* amorphous C55Si45 (ρ = 2.660 g/cm³): r²SCAN (remark: a learned potential made the glass) low-frequency dielectric constant 11.387
* amorphous (La2O3)0.53(Al2O3)0.34(Ta2O5)0.13: r²SCAN (remark: a learned potential made the glass) low-frequency dielectric constant 17.926
* amorphous As16Ge9Se46Te29: r²SCAN (remark: a learned potential made the glass) low-frequency dielectric constant 14.921
* amorphous (Al2O3)0.476(SiO2)0.413(K2O)0.111: r²SCAN (remark: a learned potential made the glass) low-frequency dielectric constant 6.214
* amorphous (SiO2)0.925(B2O3)0.075: r²SCAN (remark: a learned potential made the glass) low-frequency dielectric constant 3.673
* amorphous H30N30Si40 (ρ = 1.985 g/cm³): r²SCAN (remark: a learned potential made the glass) low-frequency dielectric constant 6.543
* amorphous (HfO2)0.764(SrO)0.188(La2O3)0.047: r²SCAN (remark: a learned potential made the glass) low-frequency dielectric constant 17.445
* amorphous Al0.62La0.26Si0.12O1.19N0.24: r²SCAN (remark: a learned potential made the glass) low-frequency dielectric constant 13.301
* amorphous Al68P26Si6 oxide: r²SCAN (remark: a learned potential made the glass) low-frequency dielectric constant 6.265
* amorphous SiO2–GeO2 (59 mol% SiO2, 41 mol% GeO2): r²SCAN (remark: a learned potential made the glass) low-frequency dielectric constant 4.654
* amorphous (In2O3)0.429(ZnO)0.357(WO3)0.214: r²SCAN (remark: a learned potential made the glass) low-frequency dielectric constant 17.319
* amorphous (HfO2)0.491(SiO2)0.297(Al2O3)0.143(ZrO2)0.069: r²SCAN (remark: a learned potential made the glass) low-frequency dielectric constant 11.509